Computed values

| Formula | Case | Method | Remark | Result |
|---|---|---|---|---|
| Si(100)-(2×1), with one NH2 and one H on each dimer, and every NH2 on the same side of the row | tricarbonyl(trimethylenemethane)ruthenium adsorbed, 1.18 nm² cell | transition-state theory on r2SCAN+rVV10 | not checked against measurements | log10 of the rate constant of molecular desorption in s⁻¹ (150 °C) 12.4 |
| Cu (111), bare | dicarbonyl(cyclopentadienyl)cobalt adsorbed on a full inhibitor layer of butanethiol (bound by BuSH → C4H9S* + ½ H2; 6.1 per nm²), less one molecule per cell,, supercell area of 1.48 nm² | transition-state theory on optB88-vdW//r2SCAN+rVV10 | not checked against measurements; with estimated vibrations | log10 of the rate constant of molecular desorption in s⁻¹ (150 °C) 10.8; log10 of the rate constant of molecular desorption in s⁻¹ (250 °C) 12.0; log10 of the rate constant of molecular desorption in s⁻¹ (350 °C) 12.8 |
| bare (100) face of TiN | Mo(CO)6 adsorbed on a full inhibitor layer of butanoic acid (bound by nPrCOOH → C4H7O2* + ½ H2; 5.6 per nm²), less one molecule per cell,, supercell area of 1.78 nm² | transition-state theory on optB88-vdW//r2SCAN+rVV10 | not checked against measurements; with estimated vibrations | log10 of the rate constant of molecular desorption in s⁻¹ (150 °C) 11.2; log10 of the rate constant of molecular desorption in s⁻¹ (250 °C) 12.2; log10 of the rate constant of molecular desorption in s⁻¹ (350 °C) 12.9 |
| amorphous Si3N4 film surface with NH2 and NH site densities of 4.3 and 4.3 nm⁻², respectively | tetrakis(dimethylamido)hafnium adsorbed on a full inhibitor layer of (3-aminopropyl)triethoxysilane (bound by APTES → SiC9H22NO3* + H*; 1.7 per nm²), supercell area of 1.16 nm² | transition-state theory on optB88-vdW//r2SCAN+rVV10 | not checked against measurements; one patch of a glass that a learned potential made; the reference layer relaxed to a lower form; the slab has a lower form; with estimated vibrations | log10 of the rate constant of molecular desorption in s⁻¹ (150 °C) 10.2; log10 of the rate constant of molecular desorption in s⁻¹ (250 °C) 13.0 |
| low-cristobalite SiO2(101) carrying 4.9 Si-H moieties per nm² | bis(ethylbenzene)molybdenum adsorbed, supercell area of 1.63 nm² | transition-state theory on rev-vdW-DF2//r2SCAN+rVV10 | not checked against measurements | log10 of the rate constant of molecular desorption in s⁻¹ (150 °C) 12.9 |
| Ru (0001), bare | dimethylbis(methylcyclopentadienyl)hafnium adsorbed on a full inhibitor layer of (dimethylamino)trimethylsilane (bound by SiMe3(NMe2) → SiC5H14N* + ½ H2; 1.9 per nm²), supercell area of 1.57 nm² | transition-state theory on rev-vdW-DF2//r2SCAN+rVV10 | not checked against measurements; with estimated vibrations | log10 of the rate constant of molecular desorption in s⁻¹ (150 °C) 11.9 |
| bare W(110) | bis(acetylacetonato)dioxomolybdenum adsorbed on a full inhibitor layer of butanethiol (bound by BuSH → C4H9S* + ½ H2; 6.1 per nm²), 1.48 nm² cell | transition-state theory on rev-vdW-DF2//r2SCAN+rVV10 | not checked against measurements; with estimated vibrations | log10 of the rate constant of molecular desorption in s⁻¹ (150 °C) 12.7 |
| amorphous HfO2 surface bearing 6.7 OH groups per nm² | tetrakis(dimethylamido)hafnium adsorbed on a full inhibitor layer of butyl(dimethylamino)dimethylsilane (bound by SiMe2(nBu)(NMe2) + H* → SiC6H15* + C2H7N; 2.5 per nm²), supercell area of 1.19 nm² | transition-state theory on HSE06-D3(BJ)//r2SCAN+rVV10 | not checked against measurements; one patch of a glass that a learned potential made; with estimated vibrations | log10 of the rate constant of molecular desorption in s⁻¹ (150 °C) 10.4; log10 of the rate constant of molecular desorption in s⁻¹ (250 °C) 12.1 |
| amorphous MoO3 with 4.1 OH per nm² (a model of molybdenum's native oxide) | H2 adsorbed on a full inhibitor layer of acetic acid (bound by AcOH + OH* → C2H3O2* + H2O; 4.1 per nm²), 1.46 nm² cell | transition-state theory on rev-vdW-DF2//r2SCAN+rVV10 | r2SCAN+rVV10 missed its lab check on layers' densities and losses; one patch of a glass that a learned potential made; the reference surface relaxed to a lower form | log10 of the rate constant of molecular desorption in s⁻¹ (150 °C) 12.9; log10 of the rate constant of molecular desorption in s⁻¹ (250 °C) 12.9; log10 of the rate constant of molecular desorption in s⁻¹ (350 °C) 12.8; log10 of the rate constant of molecular desorption in s⁻¹ (450 °C) 12.8 |
| (0001) face of 4H-SiC with a single OH on every outermost silicon | tricarbonyl(2,3-dimethylbutadiene)ruthenium adsorbed, supercell area of 0.98 nm² | transition-state theory on ωB97M-V//r2SCAN+rVV10 | not checked against measurements; on the hexagonally stacked one of this polytype's two terraces | log10 of the rate constant of molecular desorption in s⁻¹ (150 °C) 11.5; log10 of the rate constant of molecular desorption in s⁻¹ (250 °C) 12.8 |